Calculated properties

* Cd2Zn2Te3Se [R3m]: DFT (r2SCAN) electron effective mass 0.13 m_0
* TiMg2SiO6 [Cm]: WC electron effective mass 2.45 m_0